bare TiO2 anatase (101) surface, surface Ti atom (bonded to 5 O, and to O of the adsorbate; 0.7 Å below the adsorbate-free surface's top heavy atom) beside intact adsorbed acetic acid, surface coverage 0.86 nm⁻²
functional: r2SCAN ΔSCF on r2SCAN+rVV10 geometries
remark: its calibration, in a metal, may not carry over; less sure for a transition metal in a compound
BE(Ti 2p3/2) relative to E_vac of the surface prior to adsorption (single-line experimental calibration): 463.55 eV